Computed values

1. clean Si(001)-2×1, reaction Si2H6(g) → Si2H5* + H* (dissociative adsorption; Si2H5 goes to the P atom and H to the Si atom) at the two atoms of one dimer (bare Si and bare P), 2.36 nm² cell: r2SCAN+rVV10 TS distance between the Si and P atoms that become bonded 2.84 angstrom, TS distance between the H and Si atoms that become bonded 1.60 angstrom, TS bond length of the Si–H bond that is cleaved 1.74 angstrom, lower bound on the imaginary mode frequency at the first-order saddle point 148 cm^-1
2. bare InP(110) surface, reaction SiMe3(NMe2) → SiMe3* + NMe2* (dissociative adsorption), 1.47 nm² surface cell: r2SCAN+rVV10 TS distance between the Si and P atoms that become bonded 2.60 angstrom, TS distance between the N and In atoms that become bonded 2.27 angstrom, TS bond length of the Si–N bond that is cleaved 2.09 angstrom, lower bound on the imaginary mode frequency at the first-order saddle point 69 cm^-1